Calculated properties

compound & space group & theory & remark & reciprocal of the direction-averaged inverse hole effective mass [m₀] \\
\hline
PbHg$_2$ZnSe$_4$ & Pm & BEEF-vdW & doubtful: the gap is so narrow that the bands may be inverted & 0.814 \\